formula & space group & functional & lowest photon energy with direct absorption coefficient α_dir ≥ 1 μm⁻¹ [eV] & calculated absorption onset energy minus bandgap [eV] & lowest photon energy with direct absorption coefficient α_dir ≥ 10 μm⁻¹ [eV] & α_dir(589 nm) [per μm] & theoretical maximum power conversion efficiency of a 0.5 μm thick solar cell from direct absorption [%] \\
\hline
BaPtV₂O₈ & P3̄ & r2SCAN shifted to the HSE06 gap & 3.69 & 0.07 & 3.75 & 0.00 & 0.6 \\
Ba2BiNbO6 & R-3 & r2SCAN shifted to the HSE06 gap & 3.20 & 0.05 & 3.79 & 0.00 & 2.7 \\
C₈H₂₀ClCrNO₃ & C2 & r2SCAN+rVV10 shifted to the HSE06 gap & 4.65 & 0.02 & 4.66 & 0.00 & 0.0 \\
NaTlCuBr₃ & P2₁/m & r2SCAN+rVV10 shifted to the HSE06 gap & 3.56 & 0.09 & 4.53 & 0.00 & 1.0 \\
Sc₂(SeO₃)₃ & P6₃/m & r2SCAN shifted to the HSE06 gap & 6.03 & 0.32 & 6.32 & 0.00 & 0.0 \\
RbMgBe₃F₉ & P6̄c2 & r2SCAN shifted to the HSE06 gap & 10.19 & 0.62 & 10.82 & 0.00 & 0.0 \\
BaCl₂·H₂O & Pnma & r2SCAN shifted to the HSE06 gap & 6.69 & 0.08 & 7.32 & 0.00 & 0.0 \\
NaAgMgF4 & Imma & r2SCAN shifted to the HSE06 gap & 4.77 & 0.60 & 7.21 & 0.00 & 0.0 \\